Simulation summary

Within optB88-vdW//rev-vdW-DF2, the reaction N$_2$H$_4$* + F* → NH$_2$NH* + HF* on Ir(211) precovered with 12.8 F per nm² (1.09 nm² cell) (remark: not checked against measurements; the layer rearranges into a higher form than its reference, and a lower one may exist; an adsorbed state may be short-lived) is found to have a reaction energy at infinite separation of the adsorbed species of 0.46 eV.

Within rev-vdW-DF2, the bond scission of adsorbed CH$_3$C(O)$_2$CHC(CH)O that gives CH$_3$C(O)$_2$CHC(C)O* and H* on rhodium (100) (remark: not checked against measurements) is found to have a reaction energy at infinite separation of the adsorbed species of -0.04 eV.